We ran rev-vdW-DF2 on r2SCAN+rVV10 geometries on one Fe atom on free-standing monolayer GaS with one S vacancy in the upper face (remark: the same calculation in r2SCAN+rVV10 missed its lab check) and found that its adsorption energy at the most stable site, relative to the isolated atom (positive = bound) is 4.45 eV, its E$_{TS}$ − E$_{free}$ atom for penetration through the sheet is -1.64 eV, its most favorable site energy, adatom on the perfect sheet as reference is -3.66 eV and its transition-state energy of through-layer migration, adatom on the pristine layer as reference is -0.85 eV.
We ran PBE0-D3(BJ) on r2SCAN+rVV10 geometries on the reaction Hf-O + H2O → Hf-OH + H-O of one molecule with one Hf-O bond in HfO$_2$ with an amorphous structure (attack on the Hf of one HfO7 unit, at a 1.92 Å bond selected for a low-lying TS and product, leaving O shared by 2 Hf at an angle of 113°) (remark: a learned potential made the glass) and found that its calculated zone-centre energy gap of the cell prior to the molecule's arrival is 6.44 eV and its calculated HOMO–LUMO gap of the reactant-complex cell at Γ is 6.50 eV.